DFT results

compound, space group, case, functional, remark, result, experimental value
tetradymite (Bi2Te2S), R-3m, "2D sheet, 2 layers", DFT-LDA, -, electron affinity χ 4.8 eV, -
TiPtSeS2Te, -, 2D sheet, r²SCAN, doubtful: it includes the strain energy of another functional's geometry, ΔE_mix vs. isostructural 2D TiPtSe3Te and 2D TiPtS3Te -20.90 meV atom⁻¹, -
L10 NiZn, -, "(110) facet, 5.8 Å film", DFT-LDA, -, vacuum work function 4.8 eV, -
gallium(III) phosphide, -, "(10-10) slab, about 10 Å thick", AM05, -, ionization potential 5.1 eV, -
wurtzite mercuric telluride, P63mc, "(10-10) facet, 4.0 Å film", PBEsol+D3, -, calculated smallest valence-to-conduction band gap at the same k-point 1.491 eV, bulk HgTe (F-43m): band gap = 0.0 eV (300 K)
ZrS2, -, "sheet, under +1% of biaxial strain in its plane", GGA-PBE, -, a-axis lattice constant 3.716 angstrom; separation of the outermost nuclei along the surface normal 2.866 angstrom, -
GeSi5, P3m1, "(11-20) surface, 7.8 Å film, hydrogen-capped", GGA-PBE, -, slab thickness between the outermost non-H nuclei 5.905 angstrom; closest contact distance among atoms other than hydrogen 2.355 angstrom, -
ordered Hf0.2Ti0.8N, I4/m, "(001) facet, 8.7 Å film", GGA-PBE, -, γ_surf 1.3 J m⁻², -